orthorhombic Ca$_3$SiO in Imma, -3.6% uniaxial strain along [010] by DFT (r2SCAN) → longest distance from Ca to its first shell of neighbours 2.373 Å, mean transverse strain 0.714 %